crystal, symmetry, method, result
strontium nickel hafnium sulfide SrNiHfS₃, "P2₁/m, #11", r2SCAN, nearest neighbours (Ni–S) 2.24 Å; nearest neighbours (Hf–S) 2.44 Å; nearest neighbours (Sr–S) 2.97 Å
barium palladium iridium oxide Ba₂PdIrO₆, "I4/m, #87", r2SCAN, "sizes of spin moments (with spin-orbit coupling, Ir) 0.91 μB; sizes of spin moments (with spin-orbit coupling, O) 0.15 μB"
ScMg₂ intermetallic, "I4/mmm, #139", r2SCAN, "electrons per atom (filled shells, Sc 3d) 2.1; band centre from the Fermi level (filled shells, Sc 3d) -0.98 eV"
Zn₂Te₂O₇, "P1, #1", r2SCAN, electron mass (at 13° from [1−10]) 0.68 m_e; electron mass (at 18° from [110]) 0.94 m_e; electron mass (at 8° from c) 5.6 m_e